First-principles data

[PET-MAD-S 1.6+D3(BJ) (machine-learned potential)] Sc₃LaN₄ (space group No. 215): volume = 15.9 Å³ per atom